DFT results

W2Mo2S3Se5 in Pm, +2.4% equibiaxial strain in (001) / PBE+D3(BJ) (remark: doubtful) / electron band mass: 0.58 m0
TaWCN in Pmn21 / DFT-PBE / computed band gap: 0.00 eV